Simulation summary

Formula & Method & Remark & Thermochemical threshold energy at 0 K [eV] \\
\hline
gas-phase dissociative ionization e⁻ + NbCl4(SMe) → NbCl4⁺ + SMe + 2 e⁻ & ωB97M-V//ωB97X-D3(BJ) & not checked against measurements & 9.81 \\